At the PET-OMat, Reuss's bound at 300 K, on a structure that the potential relaxed and DFT didn't level, LuScNi2B8 [Amm2] shows a MLFF Reuss bound on the bulk modulus at T = 300 K of 190.1 GPa.